When a neutral Te atom on P's site in H-covered InP(001)-2×2 (every dimer bearing a single H, lateral cell area of 1.39 nm²) is calculated with r2SCAN+rVV10 (remark: this method missed its lab check; the dopant has lost some of that site's bonds), the segregation energy from the ninth atomic layer to the top atomic layer (a threefold site next to one anion) (negative if favourable) is -1.02 eV.